Simulation summary

When GeSi9 (R3m) is calculated with LDA, the theoretical largest gap near EF is 0.430 eV and the theoretical HOMO-LUMO energy gap ΔEHL is 0.430 eV.
We ran GGA-PBEsol on a neutral O-site vacancy (next to 1 Hf and 2 Sn) in HfSnO4 (Cmmm, No. 65) (under +3% of biaxial strain in the (001) plane ({001} on the underlying tetragonal axes), 24-atom cell) and found that its theoretical largest gap near EF is 0.991 eV and its theoretical HOMO-LUMO energy gap ΔEHL is 0.991 eV.